First-principles data

When Hf3NiP2 (space group Pnma, #62) is calculated with r2SCAN meta-GGA, the net magnetic moment μ is 0.00 μ_B/atom.
We ran r2SCAN meta-GGA on BaRu2O6 (space group P-31m, #162) and found that its net magnetic moment μ is 0.00 μ_B/atom.
We ran r2SCAN+rVV10 on Ag3MoTe4 (space group P-43m, #215) and found that its net magnetic moment μ is 0.12 μ_B/atom.
We ran r2SCAN meta-GGA on ScNiGa2 (space group Cmcm, #63) and found that its net magnetic moment μ is 0.00 μ_B/atom.
When Ca3Ni2Ge3 (space group Cmcm) is calculated with r2SCAN meta-GGA, the net magnetic moment μ is 0.00 μ_B/atom.
When NaCuSe2 (space group Cccm, #66) is calculated with r2SCAN meta-GGA, the net magnetic moment μ is 0.00 μ_B/atom.
When Ag2MgSnSe4 (space group P-42m, #111) is calculated with r2SCAN meta-GGA, the net magnetic moment μ is 0.00 μ_B/atom.
When BiScO4 (space group P2/c, #13) is calculated with r2SCAN meta-GGA, the net magnetic moment μ is 0.00 μ_B/atom.
We ran r2SCAN+rVV10 on Bi3O2S3 (space group I4/mmm, #139) and found that its net magnetic moment μ is 0.00 μ_B/atom.
We ran HSE06 hybrid DFT on Mg2FePtO6 (space group R3) and found that its net magnetic moment μ is 0.00 μ_B/atom.
When B19 MoIr (space group Pmma, #51) is calculated with r2SCAN meta-GGA, the net magnetic moment μ is 0.00 μ_B/atom.
When Sm4Cd3 (space group R-3, #148) is calculated with r2SCAN meta-GGA (remark: 4f moments left out), the net magnetic moment μ is 0.27 μ_B/atom.
We ran r2SCAN meta-GGA on TiIrSb (space group P4/nmm, #129) and found that its net magnetic moment μ is 0.00 μ_B/atom.
We ran DFT-LDA on PrTiGe (space group P4/nmm, #129) (remark: 4f moments left out) and found that its net magnetic moment μ is 0.00 μ_B/atom.
When cubic double perovskite Ba2YNbO6 is calculated with r2SCAN meta-GGA, the net magnetic moment μ is 0.00 μ_B/atom.
When AcFe2H6 (space group P6/mmm, #191) is calculated with r2SCAN meta-GGA, the net magnetic moment μ is 0.00 μ_B/atom.
We ran r2SCAN meta-GGA on Ho2Co2GeC (space group Immm, #71) (remark: 4f moments left out) and found that its net magnetic moment μ is 0.00 μ_B/atom.
When In8Bi7Sb (space group F-43m, #216) is calculated with r2SCAN+rVV10, the net magnetic moment μ is 0.00 μ_B/atom.
We ran r2SCAN+rVV10 on AsSCl (space group P2_1/c, #14) and found that its net magnetic moment μ is 0.00 μ_B/atom.
We ran r2SCAN meta-GGA on Sc3P2 (space group Pnma, #62) (remark: the magnetic order is undecided) and found that its net magnetic moment μ is 0.17 μ_B/atom.
We ran r2SCAN meta-GGA on Ca2SF2 (space group P-3m1) and found that its net magnetic moment μ is 0.00 μ_B/atom.
When Mg5VO6 (space group P2/m, #10) is calculated with r2SCAN+U, the net magnetic moment μ is 0.00 μ_B/atom.
We ran r2SCAN meta-GGA on Na2IrF6 (space group P-31m) and found that its net magnetic moment μ is 0.00 μ_B/atom.
When Ca2NiSi (space group R3m, #160) is calculated with r2SCAN meta-GGA, the net magnetic moment μ is 0.00 μ_B/atom.
When SiSe (space group Pnma, #62) is calculated with r2SCAN meta-GGA, the net magnetic moment μ is 0.00 μ_B/atom.
We ran r2SCAN meta-GGA on Ti8C3N4 (space group C2/m, #12) and found that its net magnetic moment μ is 0.00 μ_B/atom.
We ran r2SCANh on LaAsTe (space group Pnma, #62) and found that its net magnetic moment μ is 0.00 μ_B/atom.
When MnGaB (space group Cmcm, #63) is calculated with r2SCAN meta-GGA, the net magnetic moment μ is 0.00 μ_B/atom.
We ran r2SCAN meta-GGA on BiMoO4 (space group Cmcm, #63) and found that its net magnetic moment μ is 0.00 μ_B/atom.
We ran r2SCAN meta-GGA on HfVO4 (space group P2/c, #13) (remark: the magnetic order is undecided) and found that its net magnetic moment μ is 0.00 μ_B/atom.
We ran GGA-PBEsol on Ti6GaSb (space group Pm-3, #200) and found that its net magnetic moment μ is 0.00 μ_B/atom.
When In3CrF6 (space group R-3) is calculated with r2SCAN+U (remark: the magnetic order is undecided), the net magnetic moment μ is 0.30 μ_B/atom.